DFT results

Within HSE06+D3(BJ), a Se vacancy with added 2 H near the interface of amorphous HfO2 on monolayer WSe2 (1.6 Å from interface 1 in monolayer WSe2) (remark: one site in one model; shallow levels aren't counted) is found to have a stable charge with the Fermi level at the VBM of monolayer WSe2 of 2 e and a stable charge with the Fermi level at the CBM of monolayer WSe2 of -1 e.